With OFR2, we obtain for Sn2SrTe3 [P-3m1, #164] a mean atomic volume of 33.2 Å³/atom. Calculations on MgSrSb [I4/mmm, #139] with LDA (remark: doubtful: it includes the strain energy of another functional's geometry) yield a formation energy per atom of -0.79 eV per atom. With r²SCAN+D3(BJ), we obtain for C2N2O [Pbca, #61] an effective mass of electrons of 0.84 m0. Calculations on AuNi2V2 [P4/mbm, #127] with SevenNet-l3i5 (machine-learned potential) yield a mean atomic volume of 13.4 Å³/atom. Calculations on YLa7O12 [Pm, #6] (-1.6% biaxial strain parallel to (001)) with r2SCAN yield a mean atomic volume of 15.2 Å³/atom. Calculations on Cu5Pt3 [P4mm, #99] (at the lattice parameters of Ni3Cu5) with PBEsol yield a density of states within about 0.2 eV of the Fermi energy of 0.453 states/eV per atom. Calculations on MoMnP2 [P63/mmc, #194] with WC yield a total magnetic moment per atom of 0.35 Bohr magnetons per atom. Calculations on YLuAu4O8 [I-4] with SevenNet-l3i5 (machine-learned potential) (remark: without LO-TO splitting) yield a highest optical phonon frequency at Γ of 533 cm⁻¹. With PBEsol, we obtain for NiCo7Ir2 [P3m1, #156] a density of states within about 0.2 eV of the Fermi energy of 1.097 states/eV per atom, a spin polarisation of the electronic states near the Fermi level of -20.23 % and a maximum local spin moment of 1.687 μ_B. Calculations on AgAu5In4Sb4 [P-1] with r2SCAN yield a d_max from In to its first coordination shell of 2.903 Å. Calculations on Sc6Co3AsP2 [C2] (at 7.5 GPa) with r2SCAN yield a mean atomic volume of 15.8 Å³/atom. With HSE06+D3, we obtain for C6H6BFO2 [P21/c, #14] (+2% biaxial strain parallel to (010)) a cell parameter a of 5.732 Å, a b-axis lattice constant of 4.928 Å, a unit-cell parameter c of 22.49 Å, a density ρ of 1.463 g/cm^3, an average distance from each atom to its closest neighbor of 1.128 Å and a shortest F–neighbor distance in the first coordination shell of 1.356 Å.